## Si(100)-2×1 fully covered by H–Si–Si–NH2 dimers with the same orientation along the row, MoCl5 adsorbed, lateral cell area: 1.18 nm²
transition-state theory on r2SCAN+rVV10 results
remark: not checked against measurements; includes a rearrangement of the surface; the adsorbed molecule has a nearly broken bond
Arrhenius activation energy of molecular desorption (250 °C): 2.11 eV
log10 of the prefactor of molecular desorption in s⁻¹ (250 °C): 17.8
log10 of the rate constant of molecular desorption in s⁻¹ (150 °C): -7.3
log10 of the rate constant of molecular desorption in s⁻¹ (250 °C): -2.5
log10 of the rate constant of molecular desorption in s⁻¹ (350 °C): 0.7
log10 of the rate constant of molecular desorption in s⁻¹ (450 °C): 3.1

## amorphous MoO3 with 4.1 OH per nm² (a model of molybdenum's native oxide), carrying the product of Mo(cht)(CO)3 → Mo(cht)(CO)2* + CO, H2 adsorbed, 1.46 nm² cell
transition-state theory on rev-vdW-DF2//r2SCAN+rVV10 results
remark: not checked against measurements; one patch of a glass that a learned potential made; the precursor's own reaction is doubtful; the reference surface relaxed to a lower form
Arrhenius activation energy of molecular desorption (250 °C): 0.19 eV
log10 of the rate constant of molecular desorption in s⁻¹ (150 °C): 10.5
log10 of the rate constant of molecular desorption in s⁻¹ (250 °C): 11.0
log10 of the rate constant of molecular desorption in s⁻¹ (350 °C): 11.3
log10 of the rate constant of molecular desorption in s⁻¹ (450 °C): 11.4

## clean Co(0001) surface, MoCl5 adsorbed on a full inhibitor layer of butanal (bound by butanal → C4H7O* + ½ H2; 6.1 per nm²), less one molecule per cell,, lateral cell area: 1.47 nm²
transition-state theory on optB88-vdW//r2SCAN+rVV10 results
remark: not checked against measurements; it binds more strongly between the inhibitors; the adsorbed precursor is ionized, so this holds only at about one per cell; the inhibitors move aside, over an unknown barrier; the reference layer relaxed to a lower form; with estimated vibrations
Arrhenius activation energy of molecular desorption (400 °C): 1.23 eV
log10 of the rate constant of molecular desorption in s⁻¹ (250 °C): 5.0
log10 of the rate constant of molecular desorption in s⁻¹ (400 °C): 7.6
log10 of the rate constant of molecular desorption in s⁻¹ (550 °C): 9.3

## bare amorphous Al2O3, bis(ethylbenzene)molybdenum adsorbed, 1.11 nm² cell
transition-state theory on rev-vdW-DF2//r2SCAN+rVV10 results
remark: this method missed its lab check on desorption; crowded by its periodic images; includes a rearrangement of the surface; one patch of a glass that a learned potential made
Arrhenius activation energy of molecular desorption (250 °C): 1.48 eV
log10 of the rate constant of molecular desorption in s⁻¹ (150 °C): 1.5
log10 of the rate constant of molecular desorption in s⁻¹ (250 °C): 4.9
log10 of the rate constant of molecular desorption in s⁻¹ (350 °C): 7.2
log10 of the rate constant of molecular desorption in s⁻¹ (450 °C): 8.8